DFT (r2SCAN) run on hexagonal BiSc3Te2 (P63/mmc, No. 194), (20-21) face finished: surface energy per unit area = 0.78 J m⁻²
DFT (r2SCAN) run on orthorhombic Zr3O3N2 (Cmcm, No. 63), (023) face finished: surface energy per unit area = 1.18 J m⁻²
DFT (r2SCAN) run on Nb3Al2N (P4132), (110) surface finished: surface energy per unit area = 2.31 J m⁻²
DFT (r2SCAN) run on tetragonal Cu3Ga3SnSe8 (P-4, No. 81), (001) face finished: surface energy per unit area = 0.52 J m⁻²
r2SCAN+rVV10 run on monoclinic BaZr(AsO4)2 (C2/m, No. 12), (11-2) face finished: surface energy per unit area = 0.76 J m⁻²
r2SCAN+rVV10 run on hexagonal CaIn2 (P63/mmc, No. 194), (10-12) face finished: surface energy per unit area = 0.92 J m⁻²
DFT (r2SCAN) run on orthorhombic CaTh4As5 (Immm, No. 71), (105) face finished: surface energy per unit area = 0.80 J m⁻²
DFT (r2SCAN) run on cubic MgCu4In (F-43m, No. 216), (100) face finished: surface energy per unit area = 1.31 J m⁻²
DFT (r2SCAN) run on Ba5Bi2O2 (Ima2), (101) surface finished: surface energy per unit area = 0.50 J m⁻²
DFT (r2SCAN) run on tetragonal Nb2Co (I4/mcm, No. 140), (111) face, treated as non-magnetic finished: surface energy per unit area = 2.76 J m⁻²
r2SCAN+rVV10 run on orthorhombic PbGa2Te4 (Cccm, No. 66), (011) face finished: surface energy per unit area = 0.28 J m⁻²
DFT (r2SCAN) run on Zr2NTe (R3m), (0001) surface finished: surface energy per unit area = 0.62 J m⁻²